Task: estimate the rev-vdW-DF2//r²SCAN+rVV10 result for the reaction Zn* + 2 HCl(g) + 2 CH3CN(g) → Zn vacancy holding 2 H + ZnCl2(CH3CN)2(g) at a top Zn atom (originally bonded to 3 O) on unmodified (10-10) surface of B4-type (wurtzite) ZnO (surface unit cell of 1.34 nm²) (remark: not checked against measurements).
Answer: overall reaction energy, normalised to the number of atoms removed -2.20 eV

Q: What does rev-vdW-DF2//r²SCAN+rVV10 give for the etch reaction ZrF4(s) + 3 H(Me2amd)(g) → ZrF(Me2amd)3(g) + 3 HF(g) (Me2amd = N,N'-dimethylacetamidinate) of solid ZrF4 (space group C2/c) (remark: only r2SCAN+rVV10 has a lab check's verdict)?
A: The overall reaction energy, normalised to the number of atoms removed is 3.37 eV.

Task: estimate the ωB97M-V//r²SCAN+rVV10 result for the reaction Al* + 3 F* + 3 Hacac(g) → Al vacancy + Al(acac)3(g) + 3 HF(g) at a top Al atom (originally bonded to 5 F) on α-AlF3(11-20) (1.39 nm² cell) (remark: r2SCAN+rVV10 missed its lab check on which materials etch).
Answer: overall reaction energy, normalised to the number of atoms removed 2.72 eV

Q: What does rev-vdW-DF2//r²SCAN+rVV10 give for the reaction Ni* + 2 Cl* + 2 CH3CN(g) → Ni vacancy + NiCl2(CH3CN)2(g) at a top Ni atom (originally bonded to 5 Cl) on NiCl2 surface with (10-14) orientation (surface unit cell of 1.44 nm²) (remark: not checked against measurements; another spin state is close in energy; its electronic state is in doubt)?
A: The overall reaction energy, normalised to the number of atoms removed is 1.43 eV.

Task: estimate the r²SCAN+rVV10 result for the etch reaction ZrF4(s) + 2 pyridine(g) → ZrF4(py)2(g) (py = pyridine) of bulk ZrF4 (space group C2/c).
Answer: overall reaction energy, normalised to the number of atoms removed 0.44 eV

Task: estimate the RPBE//r²SCAN+rVV10 result for the reaction La* + 3 Cl* + 2 NH3(g) → La vacancy + LaCl3(NH3)2(g) at a top La atom (originally bonded to 8 Cl) on LaCl3(10-10) (1.96 nm² cell) (remark: not checked against measurements).
Answer: overall reaction energy, normalised to the number of atoms removed 0.46 eV

Task: estimate the r²SCAN+rVV10 result for the reaction La* + 3 F* + 2 pyridine(g) → La vacancy + LaF3(py)2(g) (py = pyridine) at a top La atom (originally bonded to 9 F) on LaF3 surface with (0001) orientation (surface unit cell of 1.33 nm²) (remark: not checked against measurements).
Answer: overall reaction energy, normalised to the number of atoms removed 4.34 eV

Task: estimate the RPBE//r²SCAN+rVV10 result for the reaction Mg* + 2 F* + H2(g) → Mg vacancy + MgHF(g) + HF(g) at a top Mg atom (originally bonded to 5 F) on MgF2 surface with (110) orientation (surface unit cell of 1.58 nm²) (remark: r2SCAN+rVV10 missed its lab check on which materials etch).
Answer: overall reaction energy, normalised to the number of atoms removed 5.91 eV